Computed values

Formula & Symmetry & Functional & Remark & Energy of mixing from Zr2HfTaC2N2 and Mo2HfTaC2N2 in the C2/m structure [meV/atom] \\
\hline
Zr3MoHf2Ta2C4N4 & C2/m, #12 & DFT (r2SCAN) & doubtful: the cell and its end members may not have kept one structure & -26.89 \\